Computed values

An atomically thin sheet of S3 Se4 Sn8 Te1 was studied in HSE06@PBE, where its E<sub>vac</sub> − E<sub>CBM</sub> equals 3.14 eV. Within DFT-LDA, rutile GeO<sub>2</sub> [P4<sub>2</sub>/mnm] is found to have a computed largest E<sub>g</sub> near the Fermi energy of 1.457 eV and a computed ε(lowest unoccupied) − ε(highest occupied) of 1.457 eV. As measured, GeO2 (P42/mnm) has a band gap of 4.68 eV (rutile). a tetragonal Cu1 O4 Sr2(001) slab [I4/mmm] (18.1 Å thick) was studied in PBE+D3(BJ) (remark: doubtful), where its density of states within about 0.2 eV of the Fermi energy equals 0.454 states/eV per atom. an orthorhombic Ag1 Cu1 S1(010) slab [Cmcm] (6.7 Å thick) was studied in DFT-LDA, where its E<sub>vac</sub> − E<sub>CBM</sub> equals 4.71 eV. an ilmenite-type MnNiO<sub>3</sub>(0001) slab [R-3] (4.6 Å thick) was studied in DFT (PBE) (remark: not the ground state; doubtful), where its E<sub>surf</sub> equals 0.77 J/m2. a rhombohedral Hg2 S1 Se2 Te1 Zn2(11-20) slab [R3m] (8.6 Å thick) was studied in PET-OMAD-S (machine-learned potential), where its E<sub>surf</sub> equals 0.18 J/m2. The (110) surface of thortveitite-type Cd2As2O7 [C2/m] (5.5 Å film) was studied in DFT (PBE), where its computed minimum vertical band gap equals 2.104 eV. Within PET-OMat-S (machine-learned potential), orthorhombic C1 Nb4 P7 Ta4 [Imm2] is found to have an atomic volume of 15.6 Å³ per atom.